hexagonal sodium antimonide (P63/mmc), biaxial ε_∥ = -1.5%, (0001) plane | r²SCAN | calculated E_g^dir: 1.018 eV; vs experimental value: Na3Sb (hexagonal, P63/mmc): band gap = 1.1 eV (n-type photocathode)
CdCuF3 (P2/m) | PET-MAD-S 1.6 (machine-learned potential) (remark: without LO-TO splitting) | ω_max(Γ): 551 cm-1